DFT results

Compound & Space group & Case & Theory & Mean distance to the nearest neighbour [Å] & Distance between the film's outermost nuclei [Å] & Shortest distance between two atoms [Å] \\
\hline
NbCo2B2 & Cmc21 & (010) surface, 4.7 Å film & r2SCAN & 1.992 & 3.133 & 1.809 \\
PtGeS & Pca2$_{1}$ & (1 0 0) surface plane, 8.8 Å film & PBEsol & 2.319 & 7.241 & 2.287 \\